First-principles data

GGA-PBEsol predicts that ZnCoTe2 (space group P-4m2) ((001) plane strained biaxially by +3%) has a magnetic moment per atom of 0.00 μB/atom. r²SCAN predicts that NiAs-type CrTe (-3% biaxial strain parallel to (0001), zero out-of-plane strain) has a magnetic moment per atom of 1.82 μB/atom. Experimentally, unstrained CrTe (P63/mmc) has a saturation moment per atom of 1.25 μB (0 K). GGA-PBEsol predicts that Cr2MgO4 (space group I41/amd) ((001) plane strained biaxially by +1%) has a magnetic moment per atom of 0.00 μB/atom. GGA-PBEsol predicts that MnTe (space group P63/mmc) (under 3 GPa) has a magnetic moment per atom of 0.00 μB/atom. r²SCAN gives NiFeMnO4 (space group Imma) a magnetic moment per atom of 0.14 μB/atom. LDA predicts that FeNiB (space group Ima2) has a magnetic moment per atom of 0.63 μB/atom. r²SCAN predicts that FeMnAg2O3 (space group P212121) has a magnetic moment per atom of 0.13 μB/atom. GGA-PBE gives Ni4YSi2 (space group P42/mnm) a magnetic moment per atom of 0.00 μB/atom.